Simulation summary

compound, symmetry, system, functional, remark, result
C₄Ta₂Ti₃, C2/m, -, PBEsol, -, density of states N(E) averaged over approximately EF ± 0.4 eV 0.328 states/eV per atom
NbMn2, P63/mmc, "neutral Nb vacancy, 36-atom cell", LDA, -, density of states N(E) averaged over approximately EF ± 0.4 eV 1.391 states/eV per atom
Al₅BaPd₂, Immm, "neutral hydrogen in an interstitial position (Hᵢ), 32-atom simulation cell", SOGGA11, -, density of states N(E) averaged over approximately EF ± 0.4 eV 0.310 states/eV per atom
Rh₂RuTa, P4/mmm, "neutral antisite ruthenium on the tantalum sublattice (Ru(Ta)), 32-atom simulation cell", r²SCAN, -, density of states N(E) averaged over approximately EF ± 0.4 eV 0.746 states/eV per atom
Fe₅Ge₃Mn, P3̄1m, -, GAM, -, density of states N(E) averaged over approximately EF ± 0.4 eV 0.939 states/eV per atom; spin polarisation in the vicinity of the Fermi level -41.68 %; maximum local spin moment 2.799 μB
Ag₂Al₃Ca₂, C2/m, "palladium replacing silver (Pd(Ag)), 1 out of 12", vdW-DF-cx, -, density of states N(E) averaged over approximately EF ± 0.4 eV 0.486 states/eV per atom
AsN₂SZr₄, P6̄m2, "neutral zirconium monovacancy (V(Zr)) (site 1 of 2), 32-atom simulation cell", r2SCAN+SOC, -, density of states N(E) averaged over approximately EF ± 0.4 eV 0.273 states/eV per atom
Ag₃LaMg₃Y₂, Amm2, -, r²SCAN, -, density of states N(E) averaged over approximately EF ± 0.4 eV 0.795 states/eV per atom; energy relative to the composition-weighted average of MgLaAg and MgYAg in their P6̄2m forms 6.514 meV per atom
AuSn₃, C2, "neutral gold monovacancy (V(Au)) (site 2 of 3), 32-atom simulation cell", HSE06, -, density of states N(E) averaged over approximately EF ± 0.4 eV 0.382 states/eV per atom
delta-Pd2Al3, P-3m1, "Ge substituting for Pd, 3.57% Ge", MS1, -, density of states N(E) averaged over approximately EF ± 0.4 eV 0.216 states/eV per atom
AgCa₂Ga₃Ge₄, P4̄m2, "copper replacing silver (Cu(Ag)), x_Cu = 16.7%", LDA, "doubtful: the cells may differ in a second way, such as a distortion that only some of them made, so their differences needn't come from the stated change", density of states N(E) averaged over approximately EF ± 0.4 eV 0.281 states/eV per atom
A15 PtV₃, -, "aluminum replacing platinum (Al(Pt)), x_Al = 25%", LDA, -, density of states N(E) averaged over approximately EF ± 0.4 eV 1.040 states/eV per atom
Nb2Ru3Ni3Al4, P1, "neutral Ni-on-Ru antisite (site 2 of 3), 36-atom cell", HSE06, -, density of states N(E) averaged over approximately EF ± 0.4 eV 0.365 states/eV per atom
GeHfTi, Fmmm, -, PBEsol, -, density of states N(E) averaged over approximately EF ± 0.4 eV 0.855 states/eV per atom
Al₈CaNi₄, C2/m, "neutral antisite calcium on the nickel sublattice (Ca(Ni)), 26-atom simulation cell", r2SCAN-L, -, density of states N(E) averaged over approximately EF ± 0.4 eV 0.336 states/eV per atom
C₆Ta₃Ti₂W, P1̄, "neutral tantalum monovacancy (V(Ta)) (site 1 of 2), 24-atom simulation cell", PBEsol, -, density of states N(E) averaged over approximately EF ± 0.4 eV 0.283 states/eV per atom
BaIn₃Ru, Pm3̄m, "neutral ruthenium monovacancy (V(Ru)), 40-atom simulation cell", r2SCAN+SOC, -, density of states N(E) averaged over approximately EF ± 0.4 eV 0.484 states/eV per atom
VCo3Ni2, C2/m, -, MS1, doubtful, density of states N(E) averaged over approximately EF ± 0.4 eV 0.706 states/eV per atom; spin polarisation in the vicinity of the Fermi level -35.67 %; maximum local spin moment 1.769 μB
AlGa₂N₂P, P3m1, "iron replacing gallium (Fe(Ga)) (next to 4 N), 1 out of 8", r²SCAN, "doubtful: the run may have ended in a false, metastable or unconverged electronic or spin state", density of states N(E) averaged over approximately EF ± 0.4 eV 0.168 states/eV per atom; spin polarisation in the vicinity of the Fermi level -66.93 %; total spin moment per cell 4.379 μB; maximum local spin moment 3.527 μB
CNNbTa, P6₃mc, "neutral antisite niobium on the tantalum sublattice (Nb(Ta)), 32-atom simulation cell", r²SCAN, -, density of states N(E) averaged over approximately EF ± 0.4 eV 0.301 states/eV per atom
LaY3Pd12, P4/mmm, "neutral La-on-Y antisite (site 1 of 2), 32-atom cell", mBEEF, -, density of states N(E) averaged over approximately EF ± 0.4 eV 0.483 states/eV per atom
Ir₂Si, Pnma, "cobalt replacing silicon (Co(Si)), 1 out of 8", PBEsol, -, density of states N(E) averaged over approximately EF ± 0.4 eV 0.633 states/eV per atom; spin polarisation in the vicinity of the Fermi level -9.33 %; total spin moment per cell 2.121 μB; maximum local spin moment 1.502 μB
Ni₂TeY₂, P6̄m2, "neutral tellurium monovacancy (V(Te)), 35-atom simulation cell", r2SCAN+rVV10, -, density of states N(E) averaged over approximately EF ± 0.4 eV 0.880 states/eV per atom
L21 Cu₂GaSc, -, "tungsten replacing scandium (W(Sc)), 1 out of 8", LDA (VWN), -, density of states N(E) averaged over approximately EF ± 0.4 eV 0.318 states/eV per atom